Calculated properties

## InGa3Al4SbAs7 in P1
HSE06 hybrid DFT results
calculated E<sub>g</sub>: 1.24 eV

## rhombohedral Al<sub>5</sub>Mo in R32
DFT-LDA results
calculated E<sub>g</sub>: 0.00 eV

## tetragonal Al<sub>5</sub>Pd<sub>4</sub>Co in P4/mmm
HSE12s results
calculated E<sub>g</sub>: 0.00 eV

## orthorhombic Ga<sub>6</sub>VTi<sub>5</sub>(001) in Immm, 17.5 Å thick layer
BLYP results
calculated E<sub>g</sub>: 0.00 eV